Simulation summary

Compound; Symmetry; Case; Theory; Average volume per atom [Å^3/atom]
zinc-blende AlP; F-43m; -; DFT-PBE; 20.8
Cd2SbTaAs4; Pmm2; -; DFT-r2SCAN; 28.4
orthorhombic In2Ga2AlP5 (indium gallium aluminum phosphide); F222, no. 22; -; GFN1-xTB (tight binding); 23.5
trigonal intermetallic RuRhCo2; P3m1, no. 156; +1.5% biaxial strain parallel to (0001); DFT-PBEsol; 12.4